Computed values

With DFT-r2SCAN, we obtain for a S_F center (next to 1 Al) in weberite (Na₂MgAlF₇) (1 in 28) a net spin moment of the cell of 1 μB and a largest spin moment on one atom of 0.629 μB.

Calculations on a V_Pt⁰ center in Sn₃PtS₄Se₄ [P3m1, trigonal] (48-atom cell) with vdW-DF2 (remark: doubtful: the moment doesn't fit the electron count, so bands are partly filled on this k-mesh) yield a net spin moment of the cell of 1.022 μB and a largest spin moment on one atom of 0.091 μB.

Calculations on a neutral Cl vacancy in Sr2ScO3Cl [P4/nmm] (28-atom cell) with DD-RSH-CAM yield a net spin moment of the cell of 1 μB and a largest spin moment on one atom of 0.039 μB.

Calculations on a V_Br⁰ center in caesium manganese bromide [P6₃/mmc, hexagonal] (30-atom cell) with WC (remark: not the ground state) yield a net spin moment of the cell of 29 μB and a largest spin moment on one atom of 4.402 μB.

Calculations on a V_F⁰ center in K₄H₃F [I4/mmm, tetragonal] (32-atom cell) with DFT-r2SCAN yield a net spin moment of the cell of 1 μB and a largest spin moment on one atom of 0.017 μB.

Calculations on a Te_I⁰ center in BiTeO₃I [P2₁/c, monoclinic] (24-atom cell) with PBEsol+D3 yield a net spin moment of the cell of 1 μB and a largest spin moment on one atom of 0.352 μB.

With DFT-r2SCAN, we obtain for an Asᵢ⁰ center in Ga₈AsSb₇ [Amm2, orthorhombic] (32-atom cell) a net spin moment of the cell of 1 μB and a largest spin moment on one atom of 0.317 μB.

With DFT (LDA), we obtain for a Ge_Ga center (site 1 of 2) in Ga₂Al₄P₃As₃ [P3m1, trigonal] (1 in 8) (remark: doubtful: the moment doesn't fit the electron count, so bands are partly filled on this k-mesh) a net spin moment of the cell of 0.544 μB and a largest spin moment on one atom of 0.054 μB.

Calculations on a neutral Mn vacancy in Mn2FeC6N6 [P-31m] (30-atom cell) with optB88-vdW yield a net spin moment of the cell of 3 μB and a largest spin moment on one atom of 4.390 μB.

Calculations on a Co_Sn center in rocksalt stannous selenide (6.25% Co) with DFT (LDA) (remark: doubtful) yield a net spin moment of the cell of 2.998 μB.

With DFT (LDA), we obtain for a V_Ga⁰ center (6-fold site) in MgZnGa₄O₈ [R3m, rhombohedral] (56-atom cell) a net spin moment of the cell of 3 μB and a largest spin moment on one atom of 0.551 μB.

With DFT-PBEsol, we obtain for Fe substituting for Al in ZnAl2O4 spinel [Fd-3m] (1 in 16) a net spin moment of the cell of 5 μB and a largest spin moment on one atom of 3.920 μB.

Calculations on an In_Cr⁰ center in AuInCr₄S₈ [F4̄3m, cubic] (28-atom cell) with AM05 yield a net spin moment of the cell of 20.96 μB and a largest spin moment on one atom of 3.059 μB.

Calculations on an Al_Cu center in spinel GeCu₂O₄ (1 in 8) with DFT-PBEsol (remark: doubtful: it relaxed to a cell whose proportions differ from the given one's by over 8%) yield a net spin moment of the cell of 0.585 μB and a largest spin moment on one atom of 0.585 μB.

With DFT-HSE06, we obtain for a V_Se⁰ center (next to 3 Cr) in NbCr₂Se₆ [C2/m, monoclinic] (27-atom cell) a net spin moment of the cell of 17.04 μB and a largest spin moment on one atom of 3.088 μB.

Calculations on a Sb_W center in scheelite calcium wolframate (12.5% Sb) with DFT-r2SCAN yield a net spin moment of the cell of 1 μB and a largest spin moment on one atom of 0.109 μB.

Calculations on a Ga_Cd center (site 1 of 5) in Cd₅ZnS₅Te [P3m1, trigonal] (1 in 20) with B3LYP (remark: doubtful) yield a net spin moment of the cell of 0.000 μB and a largest spin moment on one atom of 0.000 μB.

With rVV10, we obtain for a Br_Pu⁰ center in plutonium(III) bromide [Cmcm, orthorhombic] (24-atom cell) a net spin moment of the cell of 23.31 μB and a largest spin moment on one atom of 4.662 μB.

Calculations on Zn substituting for Mn in Ca2MnSbO6 [P21/m] (1 in 4) with r2SCAN+rVV10 (remark: not the ground state) yield a net spin moment of the cell of 11 μB and a largest spin moment on one atom of 3.392 μB.

With DFT-r2SCAN, we obtain for a Bi_Mg center in Cs₃MgH₅ [I4/mcm, tetragonal] (1 in 4) a net spin moment of the cell of 1 μB and a largest spin moment on one atom of 0.229 μB.

Calculations on La substituting for V in scheelite-type LuVO4 [I41/a] (12.5% La) with vdW-DF-cx (remark: doubtful: the run may have ended in a false, metastable or unconverged electronic or spin state) yield a net spin moment of the cell of 0.000 μB and a largest spin moment on one atom of 0.000 μB.

With DFT (LDA), we obtain for a Cl_F center in RaMoF₆ [R3̄m, rhombohedral] (1 in 18) a net spin moment of the cell of 6.001 μB and a largest spin moment on one atom of 1.691 μB.

Calculations on a neutral Tl vacancy in AgTlVF6 [F-43m] (36-atom cell) with HSEsol yield a net spin moment of the cell of 3 μB and a largest spin moment on one atom of 0.778 μB.

With r2SCAN-L, we obtain for an As_O center (site 2 of 3) in Ruddlesden–Popper Sr₃Ti₂O₇ [I4/mmm, tetragonal] (1 in 14) a net spin moment of the cell of 1.002 μB and a largest spin moment on one atom of 0.359 μB.

Calculations on a Cl_O center (6-fold site) in 6H-perovskite Ba₃LaRu₂O₉ (1 in 18) with DFT-r2SCAN yield a net spin moment of the cell of 5.011 μB and a largest spin moment on one atom of 0.794 μB.

With AM05+SOC, we obtain for Cu substituting for Pd (next to 3 Co and 9 Pd) in Co2PdNi [P3m1] (25% Cu) a net spin moment of the cell of 16.67 μB, a largest spin moment on one atom of 1.837 μB and a largest orbital moment on one atom, in size of 0.083 μB.

Calculations on a Cu_Ti center in baddeleyite titanium(IV) oxide (1 in 8) with EV93 yield a net spin moment of the cell of 1 μB and a largest spin moment on one atom of 0.393 μB.

Calculations on a Ge_Bi center (site 2 of 2) in CaBi₂HfO₆ [R3, rhombohedral] (1 in 6) with TASK yield a net spin moment of the cell of 1 μB and a largest spin moment on one atom of 0.408 μB.

With DFT-r2SCAN, we obtain for a neutral Ba vacancy (site 1 of 2) in Ba3Ti2PbO9 [Amm2] (30-atom cell) (remark: doubtful) a net spin moment of the cell of 2 μB.

With DFT-r2SCAN, we obtain for a V_Na⁰ center (site 1 of 2) in KNa₂ScI₆ [R3, rhombohedral] (30-atom cell) a net spin moment of the cell of 1 μB and a largest spin moment on one atom of 0.170 μB.

Calculations on a Cd_Al center in SrAlNbO₅ [C2/c, monoclinic] (1 in 4) with DFT-PBEsol yield a net spin moment of the cell of 1 μB and a largest spin moment on one atom of 0.178 μB.

Calculations on a Sn_Mn⁰ center in TiMnIrSn [F4̄3m, cubic] (32-atom cell) with LAK (remark: doubtful: the moment doesn't fit the electron count, so bands are partly filled on this k-mesh) yield a net spin moment of the cell of 20.64 μB and a largest spin moment on one atom of 3.438 μB.